{"formula": "ilmenite-type MgSnO3(10-17) surface", "xc": "r²SCAN", "surface energy per unit area [J/m^2]": 1.22}
{"formula": "Cu5 Fe1 S9 Zn3(0001) surface", "sg": "#157", "xc": "r²SCAN", "surface energy per unit area [J/m^2]": 0.53}
{"formula": "Ge1 Te2(101) surface", "sg": "#122", "xc": "r²SCAN+rVV10", "remark": "may be polar", "surface energy per unit area [J/m^2]": 0.48}
{"formula": "Cs2 Ge1 Hg1(110) surface", "sg": "#63", "xc": "r²SCAN", "surface energy per unit area [J/m^2]": 0.23}
{"formula": "cubic perovskite KBiO3", "sg": "Pm-3m", "case": "(100) surface", "xc": "r²SCAN", "surface energy per unit area [J/m^2]": 0.75}
{"formula": "Al4 Fe2 Ga2 Ru9 Ta1(1-10) surface", "sg": "#2", "xc": "r²SCAN", "surface energy per unit area [J/m^2]": 2.62}
{"formula": "Mg4 O1(01-15) surface", "sg": "#166", "xc": "r²SCAN", "surface energy per unit area [J/m^2]": 0.55}
{"formula": "Si2 Ta1(105) surface", "sg": "#139", "xc": "r²SCAN", "surface energy per unit area [J/m^2]": 2.09}
{"formula": "La1 O1 P1 Zn1(103) surface", "sg": "#129", "xc": "r²SCAN+rVV10", "remark": "may be polar", "surface energy per unit area [J/m^2]": 1.13}
{"formula": "Cu4Si", "sg": "P213", "case": "(110) surface", "xc": "r²SCAN", "surface energy per unit area [J/m^2]": 1.43}
{"formula": "O6 Te1 Tl2 W1(100) surface", "sg": "#198", "xc": "r²SCAN", "remark": "perhaps lowered by a distortion", "surface energy per unit area [J/m^2]": 0.27}
{"formula": "Bi2 Cs3 Nb1 O12 V2(31-2) surface", "sg": "#15", "xc": "r²SCAN", "surface energy per unit area [J/m^2]": 0.37}